Computed values

Br<sub>4</sub>CaLi<sub>2</sub> (C2/m, No. 12) | rev-vdW-DF2 | energy of formation: -1.97 eV per atom